Simulation summary

HSE06+TS (on r2SCAN+rVV10's structures) predicts that Bi3B5O12 in Pnma (scheme: MBD-FI, parts: layers) has an exfoliation energy per unit area (HSE06+TS-vdW) of 65.16 meV/Å^2. HSE06+TS (on r2SCAN+D4's structures) predicts that monoclinic LiNO2·H2O in #14 (scheme: MBD-FI, parts: layers) (remark: unreliable with an alkali metal) has an exfoliation energy per unit area (HSE06+TS-vdW) of 50.2 meV/Å^2. HSE06+TS (on r2SCAN+rVV10's structures, with its gain from restacking) gives trigonal InSiS3 in #162 (scheme: MBD-FI, parts: layers) an exfoliation energy per unit area (HSE06+TS-vdW) of 19.8 meV/Å^2. HSE06+TS (on r2SCAN+rVV10's structures) gives beta-HfNBr in R-3m (scheme: MBD-FI, parts: layers) an exfoliation energy per unit area (HSE06+TS-vdW) of 21.2 meV/Å^2. HSE06+TS gives alpha-gallium telluride (scheme: MBD-FI, parts: layers) an exfoliation energy per unit area (HSE06+TS-vdW) of 17.4 meV/Å^2. HSE06+TS (on r2SCAN+rVV10's structures) gives trigonal InSiTe3 in #162 (scheme: MBD-FI, parts: layers) an exfoliation energy per unit area (HSE06+TS-vdW) of 17.9 meV/Å^2. HSE06+TS (on r2SCAN+rVV10's structures) gives monoclinic Nb3WSe8 in #8 (scheme: MBD-FI, parts: layers) an exfoliation energy per unit area (HSE06+TS-vdW) of 33.31 meV/Å^2. HSE06+TS (on r2SCAN+rVV10's structures) predicts that orthorhombic ZrSBr in #59 (scheme: MBD-FI, parts: layers) has an exfoliation energy per unit area (HSE06+TS-vdW) of 24.1 meV/Å^2. HSE06+TS (on r2SCAN+D4's structures) predicts that orthorhombic Ge4Se9 in #29 (scheme: MBD-FI, parts: layers) has an exfoliation energy per unit area (HSE06+TS-vdW) of 11.2 meV/Å^2. HSE06+TS (on r2SCAN+rVV10's structures) gives Bi2O2(TeO3) in Aem2 (scheme: MBD-FI, parts: layers) an exfoliation energy per unit area (HSE06+TS-vdW) of 29.99 meV/Å^2.